Calculated properties

DFT (PBEsol) run on CrB-type yttrium monosilicide, [010] axis strained uniaxially by -1.5% finished: DOS within ~0.2 eV of E_F = 0.521 states/eV per atom, mean carrier speed at the Fermi energy = 4.397 10⁵ m/s, E_strained − E_unstrained = 3.114 meV per atom, uniaxial normal stress (compression negative) = -3.234 GPa